First-principles data

Formula	Symmetry	System	Theory	Surface energy [J/m²]
Cs$_2$AuBi	Cmcm	(001) surface	r2SCAN meta-GGA	0.1
Zn2AuInO4	R-3m	(11-20) surface	r2SCAN meta-GGA	1.1